First-principles data

With DFT (PBE), we obtain for SnSi3O8 (P-4) a mean electron effective mass of 0.82 electron masses.

With r2SCAN+rVV10, we obtain for Cd4HgS5 (Imm2) a mean electron effective mass of 0.12 electron masses.